{"formula": "HfZrAl", "sg": "C2/m", "case": "2 + 2 superlattice", "xc": "DFT (r2SCAN)", "mean distance from Hf to its 12 nearest neighbours [Å]": 3.063, "mean distance from Zr to its 12 nearest neighbours [Å]": 3.079}